Calculated properties

[r²SCAN+rVV10] Rh(100) + 20.9 O/nm² (adsorbed on the bare surface), 1.15 nm² cell (remark: a rebuilt layer, which a real surface needn't reach; from a provisional projection; its electronic state is in doubt; r2SCAN+rVV10's magnetism here may be an artefact; this coverage is unstable against its neighbours, or a lower structure was missed): avg. ICOHP (Rh–Rh back bonds, intact), before modification, surface Rh binding 1 added O = -1.18 eV, post-modification mean ICOHP of surviving Rh-Rh back bonds at surface Rh bonded to 1 added O = -1.22 eV